r²SCAN+D3(BJ) predicts that alpha-LiAlO2 (R-3m) (+1.5% biaxial strain in the (0001) plane) has a calculated smallest direct gap of 7.092 eV.